First-principles data

* BaSrCu2Sb2 (Imm2): optB86b-vdW (remark: doubtful: it includes the strain energy of another functional's geometry) energy of mixing from BaCuSb and SrCuSb in the P63/mmc structure 8.023 meV/atom